DFT-LDA run on Ti2CGe MAX phase, under uniaxial strain of +1% in the [0001] direction (remark: doubtful) finished: density of states within about 0.2 eV of the Fermi level = 0.415 states/eV per atom
AM05 run on NbSiC2 in R3m finished: density of states within about 0.2 eV of the Fermi level = 0.458 states/eV per atom, mean Fermi velocity = 3.407 10⁵ m/s
PW91+SOC run on rock-salt lanthanum monoselenide finished: density of states within about 0.2 eV of the Fermi level = 0.649 states/eV per atom, mean Fermi velocity = 6.334 10⁵ m/s
r2SCAN meta-GGA run on SnZrSe3Te, two-dimensional (2D) nanosheet, at the lattice parameters of ZrTiSe3Te finished: density of states within about 0.2 eV of the Fermi level = 0.162 states/eV per atom
rVV10 run on WNbS2Te2, two-dimensional (2D) nanosheet, strained -0.5% along both in-plane axes finished: density of states within about 0.2 eV of the Fermi level = 0.704 states/eV per atom
DFT (PBEsol) run on InMnGdO4 in I4mm, at the lattice parameters of GdCuInO4 finished: density of states within about 0.2 eV of the Fermi level = 0.303 states/eV per atom, spin polarisation near the Fermi level = -57.79 %, largest spin moment on one atom = 6.758 μB
r2SCAN meta-GGA run on Ba2RuNbO6 in P4/mmm, +2.4% biaxial strain in the (110) plane finished: density of states within about 0.2 eV of the Fermi level = 0.207 states/eV per atom
DFT (PBEsol) run on δ′-NbN in P63/mmc finished: density of states within about 0.2 eV of the Fermi level = 0.207 states/eV per atom, mean Fermi velocity = 4.546 10⁵ m/s